Calculated properties

AlSb (F-43m), perfect screw dislocation, Burgers vector 1/2⟨110⟩, line along ⟨110⟩, lowest core structure found, dipole array with cores 21 Å apart | r²SCAN (remark: not checked against measurements) | smallest Al-Sb bond distance in the core region: 2.63 Å | max. Al-Sb bond length (dislocation core): 2.81 Å | d_Sb-Sb (core): 2.91 Å | d_Al-Al (core): 2.62 Å